Simulation summary

r2SCAN+rVV10 gives adsorbed SiH4 on bare Al(111) (molecular adsorption, coverage 0.91 nm⁻²) a closest nonbonded contact between adsorbate H and surface Al of 3.28 angstrom and a largest change in silicon-hydrogen bond length on adsorption of 0.003 angstrom. DFT (r2SCAN) gives an O atom (bonded to 1 In, 1 Ga and 1 Zn; 3.62 Å from the defect) at an O vacancy holding one H (charge -1; as H on metal; the missing O was bonded to 1 In, 1 Ga and 1 Zn; nearest metals Ga at 1.4 Å, In at 1.7 Å, Zn at 2.2 Å, Zn at 3.3 Å and In at 3.5 Å) in amorphous InGaZnO4 (remark: such values missed their lab check; a learned potential made the glass; metals trap two of the electrons, and in HSE06 such forms are almost never as stable as charge +1) a ¹⁷O quadrupolar coupling constant C_Q of 4.54 MHz and an electric field gradient asymmetry parameter of 0.55. optB88-vdW on rev-vdW-DF2 geometries gives an ordered monolayer of the phosphonic acid C18H39O3P (R-PO(OH)2 → RPO3H* + H*, R = octadecyl, H* on a surface anion) on clean monoclinic ZrO2(-111) (remark: not checked against measurements; a small difference, which magnifies errors; at one density or more, a proton has passed between the heads, so the equation gives their average form; at one density or more, protons moved, so the layer isn't quite the equation's product) a differential reaction energy per molecule from 2.25 to 4.51 molecules/nm² (negative = favorable) of -4.0 eV. optB88-vdW//rev-vdW-DF2 gives the reaction acac* → CH3C(CH)O* + CH3CO* on Ir(111) (acac: acetylacetonate) (remark: the same calculation in rev-vdW-DF2 missed its lab check) a barrier height from the adsorbed reactant to the transition state of 0.37 eV. r2SCAN + T-matrix and Boltzmann transport predicts that Pd on C's site in 3C-SiC [F-43m] (charge +2, no free-carrier scattering) (remark: this method missed its lab check on dopants that give free carriers; the defect's scattering is probably a little low; may not be converged in the phonon mesh) has a lattice thermal conductivity (LTC) with 1 × 10^17 defects/cm^3 at room temperature of 503 W m-1 K-1, a phonon thermal conductivity at room temperature and a defect density of 1 × 10¹⁸ cm⁻³ of 491 W m-1 K-1, a κ_lat(300 K) at a defect concentration of 1×10¹⁹ cm⁻³ of 415 W m-1 K-1 and a 300 K lattice thermal conductivity at a defect density of 1E20 cm-3 of 201 W m-1 K-1. scalar-relativistic ωB97M-V gives an isolated pair of neutral P and Fe atoms (lowest electronic state found, spin-unrestricted) (remark: unlike r2SCAN's) a twice the total spin projection (2S_z) at 0.5 Å of 1, a twice the total spin projection (2S_z) at 1.8 Å of 3 and a twice the total spin projection (2S_z) at 2 Å of 1. TASK predicts that a near-interface Si dangling bond with three C back-bonds at SiO2 on both polar faces of 4H-SiC, in model 2 (depth 0.8 Å in the 4H-SiC, SiO2 on Si-face (0001), interface 1) (remark: one site in one model; the same calculation in HSE06 failed its lab check) has a (+1/0) charge transition level above the VBM of 4H-SiC of 1.48 eV and a (0/-1) charge transition level above the VBM of 4H-SiC of 2.77 eV. rev-vdW-DF2 gives an adlayer of tmeda on Al/Ni-terminated NiAl(110) (1.64 nm² cell, tmeda: tetramethylethylenediamine) a surface work function at 2.4 adsorbates/nm² of 2.82 eV and a Bader net charge per adsorbed species (mean) at 2.4/nm² of -0.13 e.